First-principles data

Calculations on MgZrBi (space group P4/nmm) with r2SCAN yield an atomic volume of 23.9 Å³/atom.